Computed values

## clean Ru(0001), reaction Ru(EtCp)2 → C14H17Ru* + H* (by C-H scission; Ru(EtCp)2 = bis(ethylcyclopentadienyl)ruthenium) at a full inhibitor layer of C6H6 (bound by C6H6 → C6H6*; 2.5 per nm²), less one molecule per cell,, 10 Pa gas pressure, 1.57 nm² cell
transition-state theory on rev-vdW-DF2//r2SCAN+rVV10 results
remark: not checked against measurements; assumes that the H is carried off; the inhibitors move aside, over an unknown barrier; with estimated vibrations
log10 of the net rate per site in s⁻¹, ignoring competing reactions (150 °C): -1.4
log10 of the net rate per site in s⁻¹, ignoring competing reactions (250 °C): -1.5
log10 of the net rate per site in s⁻¹, ignoring competing reactions (350 °C): -1.5

## amorphous Al2O3 with 7.2 OH/nm², reaction [C2H5O]* + MoOCl4 → Cl* + [C2H5O]MoOCl3 at a full inhibitor layer of ethanol (bound by EtOH + OH* → C2H5O* + H2O; 5.4 per nm²), less one molecule per cell,, 10 Pa gas pressure, 1.11 nm² cell
transition-state theory on HSE06-D3(BJ)//r2SCAN+rVV10 results
remark: not checked against measurements; an unconfirmed saddle; in the adsorbed product the ligand only bridges to the surface; one patch of a glass that a learned potential made; the slab has a lower form; with estimated vibrations
log10 of the net rate per site in s⁻¹, ignoring competing reactions (250 °C): 1.9
log10 of the net rate per site in s⁻¹, ignoring competing reactions (400 °C): 1.6
log10 of the net rate per site in s⁻¹, ignoring competing reactions (550 °C): 1.3

## clean W(110), reaction HfI4 → HfI3* + I* at a full inhibitor layer of butanethiol (bound by BuSH → C4H9* + S* + ½ H2; 2.7 per nm²), less one molecule per cell,, 10 Pa gas pressure, 1.48 nm² cell
transition-state theory on optB88-vdW//r2SCAN+rVV10 results
remark: not checked against measurements; from a constrained structure, not a true saddle; the inhibitors move aside, over an unknown barrier; the product can fall back, so it assumes a further step that takes 1 s; with estimated vibrations
log10 of the net rate per site in s⁻¹, ignoring competing reactions (150 °C): 1.2
log10 of the net rate per site in s⁻¹, ignoring competing reactions (250 °C): 1.1
log10 of the net rate per site in s⁻¹, ignoring competing reactions (350 °C): 1.1

## dried non-crystalline SiO2 featuring exposed, strained Si sites and free OH groups at an areal density of 1.4 nm⁻², reaction SiH3Cl → SiH3* + Cl* (opening one of the surface's Si-O bonds), 10 Pa gas pressure, 1.45 nm² cell
transition-state theory on rev-vdW-DF2//r2SCAN+rVV10 results
remark: this method missed its lab check on sticking probabilities; an unconfirmed saddle; one patch of a glass that a learned potential made; the product can fall back, so it assumes a further step that takes 1 s; the slab has a lower form; with estimated vibrations
log10 of the net rate per site in s⁻¹, ignoring competing reactions (150 °C): 0.6
log10 of the net rate per site in s⁻¹, ignoring competing reactions (250 °C): -1.6
log10 of the net rate per site in s⁻¹, ignoring competing reactions (350 °C): -3.4
log10 of the net rate per site in s⁻¹, ignoring competing reactions (450 °C): -4.7